HSE06 gives vanadium substituting for Si paired with As substituting for Si in 4H-silicon carbide (4H polytype, charge 0, spin 1, on the hexagonal site of Si and the quasi-cubic site of Si, about Cs symmetry, nucleus: Si with 4 C at 1.84 to 1.90 Å, 3.09 Å from the atom with the most spin, mean of 2 alike) (remark: the isotropic part lacks core polarization) a smallest-magnitude principal value of the ²⁹Si hyperfine tensor of -13.4 MHz, a middle principal silicon-29 HFC value by magnitude of -13.6 MHz and a largest-magnitude principal value of the ²⁹Si hyperfine tensor of -16.0 MHz.